Simulation summary

We ran PBEsol (partly with r2SCAN force constants) + T-matrix and Boltzmann transport on a Cr_{In} center in zinc-blende indium(III) arsenide (charge state +1, 2 unpaired electrons, free-carrier scattering neglected, defect concentration 1 × 10²⁰ cm⁻³) (remark: the same calculation in r2SCAN missed its lab check on dopants that give free carriers; leaves out scattering by the defect's spin or reorientation; the host's gap nearly or wholly closes in this functional; sensitive to a small gap between the defect's levels) and found that its average defect scattering rate of 0.5 THz phonons from mass contrast alone is 0.022 ns⁻¹, its average defect scattering rate of 1 THz phonons from mass contrast alone is 0.58 ns⁻¹, its average defect scattering rate of 1.5 THz phonons from mass contrast alone is 10 ns⁻¹ and its average defect scattering rate of 2 THz phonons from mass contrast alone is 23 ns⁻¹. We ran r2SCAN + T-matrix and Boltzmann transport on Se on Si's site in diamond cubic Si (space group Fd-3m) (neutral, 1e20 defects/cm³) (remark: this method missed its lab check; rough, as its electronic state depends on the k-points; sensitive to a small gap between the defect's levels) and found that its average defect scattering rate of 1 THz phonons from mass contrast alone is 0.095 ns⁻¹, its average defect scattering rate of 1.5 THz phonons from mass contrast alone is 0.58 ns⁻¹, its average defect scattering rate of 2 THz phonons from mass contrast alone is 2.5 ns⁻¹, its average defect scattering rate of 3 THz phonons from mass contrast alone is 56 ns⁻¹, its average defect scattering rate of 4 THz phonons from mass contrast alone is 89 ns⁻¹ and its average defect scattering rate of 6 THz phonons from mass contrast alone is 43 ns⁻¹. We ran HSE06 (partly with r2SCAN force constants) + T-matrix and Boltzmann transport on a Te_{Ge} center in alpha-germanium (net charge +1, 1 unpaired e⁻, 1E20 defects/cc, free-carrier scattering omitted) (remark: the same calculation in r2SCAN missed its lab check on dopants that give free carriers; leaves out scattering by the defect's spin or reorientation; from a small supercell, whose images affect the defect strongly) and found that its average defect scattering rate of 0.5 THz phonons from mass contrast alone is 0.0062 ns⁻¹, its average defect scattering rate of 1 THz phonons from mass contrast alone is 0.12 ns⁻¹, its average defect scattering rate of 1.5 THz phonons from mass contrast alone is 1.1 ns⁻¹, its average defect scattering rate of 2 THz phonons from mass contrast alone is 12 ns⁻¹, its average defect scattering rate of 3 THz phonons from mass contrast alone is 10 ns⁻¹ and its average defect scattering rate of 4 THz phonons from mass contrast alone is 4.2 ns⁻¹.